{"compound": "InGaZnO4 (amorphous, low density, 4.75 g/cm³)", "system": "O atom (neighbours Ga at 1.81 Å (which has 4 O), Ga at 1.89 Å (4 O), Zn at 2.04 Å (4 O)), quenched structure 4, no defects, broadening of 1 eV, energy axis shifted so the ZnO peak matches experiment", "method": "LAK with a full core hole on r²SCAN geometries", "remark": "not checked against measurements; a learned potential made the glass", "X-ray absorption cross section at the single peak of the oxygen K edge [Mb]": 1.20}